Task: estimate the r2SCAN result for Ba₂Pt₄Ge₃Sb (P-4m2).
Answer: absorption cross section per unit volume of a small sphere in water from 400 to 700 nm 25 μm²/μm³ and absorption cross section per unit volume of a small sphere in water from 700 to 1350 nm 5.5 μm²/μm³

Q: What does r2SCAN+rVV10 give for Nb₂PdSe₂S₄ (C2/m)?
A: The absorption cross section per unit volume of a small sphere in water from 400 to 700 nm is 8.9 μm²/μm³ and the absorption cross section per unit volume of a small sphere in water from 700 to 1350 nm is 5.3 μm²/μm³.

Q: What does r2SCAN give for AgMnSeF₂ (P4/mmm)?
A: The absorption cross section per unit volume of a small sphere in water from 400 to 700 nm is 16 μm²/μm³ and the absorption cross section per unit volume of a small sphere in water from 700 to 1350 nm is 30 μm²/μm³.

Task: estimate the r2SCAN+rVV10 result for BaAg₂Bi₂ (I4/mmm).
Answer: absorption cross section per unit volume of a small sphere in water from 400 to 700 nm 14 μm²/μm³ and absorption cross section per unit volume of a small sphere in water from 700 to 1350 nm 5.7 μm²/μm³

Q: What does r2SCAN give for Y₂B₄C (Immm)?
A: The absorption cross section per unit volume of a small sphere in water from 400 to 700 nm is 21 μm²/μm³ and the absorption cross section per unit volume of a small sphere in water from 700 to 1350 nm is 7.8 μm²/μm³.

Task: estimate the r2SCAN result for MgNiPdSn (F-43m).
Answer: absorption cross section per unit volume of a small sphere in water from 400 to 700 nm 18 μm²/μm³ and absorption cross section per unit volume of a small sphere in water from 700 to 1350 nm 11 μm²/μm³

Task: estimate the r2SCAN result for MnCoNiSi (F-43m).
Answer: absorption cross section per unit volume of a small sphere in water from 400 to 700 nm 12 μm²/μm³ and absorption cross section per unit volume of a small sphere in water from 700 to 1350 nm 12 μm²/μm³

Q: What does r2SCAN give for Nb₄Ru₄Ir₅ (I4/m)?
A: The absorption cross section per unit volume of a small sphere in water from 400 to 700 nm is 7.2 μm²/μm³ and the absorption cross section per unit volume of a small sphere in water from 700 to 1350 nm is 2.8 μm²/μm³.

Task: estimate the r2SCAN result for YHfRhIr (F-43m).
Answer: absorption cross section per unit volume of a small sphere in water from 400 to 700 nm 21 μm²/μm³ and absorption cross section per unit volume of a small sphere in water from 700 to 1350 nm 6.3 μm²/μm³

Q: What does r2SCAN+rVV10 give for Sr₄PtAsO (I4mm)?
A: The absorption cross section per unit volume of a small sphere in water from 400 to 700 nm is 11 μm²/μm³ and the absorption cross section per unit volume of a small sphere in water from 700 to 1350 nm is 7.0 μm²/μm³.

Task: estimate the r2SCAN result for Mg₂PdGa₃ (P6₃/mmc).
Answer: absorption cross section per unit volume of a small sphere in water from 400 to 700 nm 11 μm²/μm³ and absorption cross section per unit volume of a small sphere in water from 700 to 1350 nm 3.0 μm²/μm³

Q: What does r2SCAN+rVV10 give for Y₁₀C₃Bi₄ (I4/mmm)?
A: The absorption cross section per unit volume of a small sphere in water from 400 to 700 nm is 15 μm²/μm³ and the absorption cross section per unit volume of a small sphere in water from 700 to 1350 nm is 11 μm²/μm³.